Simulation summary

orthorhombic Ir1 Sn2 Y1 in Cmcm by r2SCAN meta-GGA => maximum ρλ over the transport axes 26.8 ×10⁻¹⁶ Ω m²
rhombohedral Al6 Au12 La1 in R-3m by r2SCAN meta-GGA => maximum ρλ over the transport axes 22.8 ×10⁻¹⁶ Ω m²
rhombohedral Ag4 Br9 Rb3 in R-3m by r2SCAN+rVV10 => maximum ρλ over the transport axes 370 ×10⁻¹⁶ Ω m²
tetragonal N4 Sc4 Ti1 in I4/m by r2SCAN meta-GGA => maximum ρλ over the transport axes 28.3 ×10⁻¹⁶ Ω m²
monoclinic Hf2 Pt3 Zn2 in C2/m by r2SCAN meta-GGA => maximum ρλ over the transport axes 27.2 ×10⁻¹⁶ Ω m²
tetragonal Bi1 Rh2 Y5 in I4/mcm by r2SCAN meta-GGA => maximum ρλ over the transport axes 28.3 ×10⁻¹⁶ Ω m², current spin polarization -15 %
orthorhombic As1 Ru6 V5 in Immm by r2SCAN meta-GGA => maximum ρλ over the transport axes 38.7 ×10⁻¹⁶ Ω m²
tetragonal Mg2 Pd3 in P4/mmm by r2SCAN meta-GGA => maximum ρλ over the transport axes 19.0 ×10⁻¹⁶ Ω m²
orthorhombic Ag14 Au1 Cu1 in Amm2 by r2SCAN meta-GGA => maximum ρλ over the transport axes 10.7 ×10⁻¹⁶ Ω m²
orthorhombic Ca1 In4 Mg1 Pd2 in Amm2 by r2SCAN meta-GGA => maximum ρλ over the transport axes 21.4 ×10⁻¹⁶ Ω m²
LaPt2Zn in Pmmn by r2SCAN meta-GGA => maximum ρλ over the transport axes 87.8 ×10⁻¹⁶ Ω m²
tetragonal Au2 Ga1 Y3 in P4/mmm by r2SCAN meta-GGA => maximum ρλ over the transport axes 18.3 ×10⁻¹⁶ Ω m²
Y5Mg4Au in P4/mmm by r2SCAN meta-GGA => maximum ρλ over the transport axes 22.6 ×10⁻¹⁶ Ω m², current spin polarization -8 %
rhombohedral Ca3 Ga1 Zn8 in R3m by r2SCAN meta-GGA => maximum ρλ over the transport axes 19.3 ×10⁻¹⁶ Ω m²
orthorhombic Ca1 Si1 Zn3 in Imma by r2SCAN meta-GGA => maximum ρλ over the transport axes 21.8 ×10⁻¹⁶ Ω m²
trigonal Ba1 Ga2 Pt2 Sc1 in P-3m1 by r2SCAN meta-GGA => maximum ρλ over the transport axes 42.8 ×10⁻¹⁶ Ω m²